Calculated properties

monoclinic LuScTa₂O₈ (P2), -2% [001] uniaxial strain | DFT (PBEsol) | E(ε) − E(0) 3.227 meV per atom | longitudinal stress in uniaxial tension (+) or compression (−) -4.202 GPa